Computed values

With RPBE, we obtain for Ni on the Al sublattice at the Σ7 (321)[1̄11] symmetric tilt GB of CsCl-ordered RuAl (one solute per 1.00 nm² of boundary area) (remark: not checked against measurements) a min E_seg vs. substitutional solute in bulk RuAl (E_seg < 0: segregation favored) of -0.29 eV.